Calculated properties

Ga<sub>2</sub>NAs (P3m1, #156), (11-20) face, 3.6 Å thick layer
functional: PBE
EA: 3.3 eV

cotunnite-type barium chloride, (001) face, 9.4 Å thick layer
functional: PBEsol
γ<sub>surf</sub>: 0.3 J/m^2

TaW2N3 (P-6m2), (11-20) surface, 8.7 Å film
functional: rev-vdW-DF2
remark: doubtful: it includes the strain energy of another functional's geometry
γ<sub>surf</sub>: 2.4 J/m^2

otavite (cadmium carbonate)
functional: PBEsol+D3(BJ)
calculated E<sub>g</sub>: 2.9 eV

MoWS<sub>2</sub>Se<sub>2</sub> (Cm, #8), nanosheet, 1-layer
functional: r2SCAN+D3(BJ)
energy of cleavage: 0.4 J/m^2

Sr6GaN5 (P63/mcm), O substituting for N (3-fold site), 1 in 10
functional: r2SCAN+D3(BJ)-ATM
calculated largest eigenvalue gap in the neighborhood of the Fermi level: 0.734 eV
calculated HOMO-LUMO gap: 0.000 eV

NiMgH<sub>2</sub> (P4/mmm, #123), neutral Vac<sub>Mg</sub> center, biaxial ε<sub>∥</sub> = +1%, (001) plane in the ordered lattice's basis, cell size 32 atoms, μ<sub>i</sub> at pure-element values
functional: PBEsol
remark: doubtful
ΔE<sub>f</sub>: 1.3 eV

ReMoS<sub>2</sub>Se<sub>2</sub> (Cm, #8), nanosheet, 1-layer
functional: PET-MAD-S 1.6 (machine-learned potential)
remark: doubtful: it includes the strain energy of another functional's geometry
formation energy: -0.5 eV atom⁻¹